DFT results

[transition-state theory on HSE06-D3(BJ)//r2SCAN+rVV10] methylated amorphous SiO2 (a model of SiOCH), with 2.8 Si-CH3 and 1.4 OH per nm², hexamethyldisilazane adsorbed, 1.45 nm² cell, gas at 10 Pa (remark: not checked against measurements; one patch of a glass that a learned potential made; the slab may have a lower form): log10 of the equilibrium fractional coverage by the intact molecule, ignoring reactions (250 °C) = -4.5